Simulation summary

Crystal  System  Functional  Remark  Result
amorphous In-Ga-Zn oxide (In:Ga:Zn = 1:3:2)  O atom (neighbours Ga at 1.93 Å (which has 5 O), Ga at 1.99 Å (5 O), Ga at 2.03 Å (4 O), In at 2.28 Å (5 O); 2.35 Å from the defect) at an O vacancy (charge 0; the missing O was bonded to 1 In and 2 Ga; nearest metals Ga at 1.6 Å, Ga at 1.8 Å, In at 2.5 Å, Ga at 3.0 Å and Zn at 3.2 Å), 1 eV broadening, energy scale calibrated to ZnO's measured peak  LAK with a full core hole on r2SCAN geometries  such values missed their lab check; a learned potential made the glass  rising-edge energy at 0.25 Mb in the O K-edge absorption spectrum 532.11 eV; centroid energy of the O K-edge absorption spectrum between 528 and 548 eV 539.09 eV; O K-edge XANES peak energy (peak 1 of 2) 534.2 eV; O K-edge NEXAFS peak energy (2nd peak out of 2) 543.4 eV
amorphous GaZnO_x (Ga/Zn = 1/1)  O atom (neighbours Ga at 1.88 Å (which has 4 O), Zn at 2.01 Å (4 O), Zn at 2.04 Å (4 O), Zn at 2.07 Å (4 O); 3.14 Å from the defect) at an O vacancy (charge +2; the missing O was bonded to 2 Ga and 1 Zn; nearest metals Ga at 3.0 Å, Zn at 3.0 Å, Ga at 3.0 Å, Ga at 3.0 Å and Ga at 3.7 Å), spectrum broadened by 1 eV, photon energies calibrated using the experimental ZnO peak  r2SCAN with a full core hole  such values missed their lab check; a learned potential made the glass; includes a lasting rearrangement of the glass  rising-edge energy at 0.25 Mb in the O K-edge absorption spectrum 532.56 eV; centroid energy of the O K-edge absorption spectrum between 528 and 548 eV 538.49 eV; O K-edge XANES peak energy (peak 1 of 3) 535.3 eV; O K-edge NEXAFS peak energy (2nd peak out of 3) 541.2 eV; oxygen K-edge NEXAFS peak position (3rd peak out of 3) 544.4 eV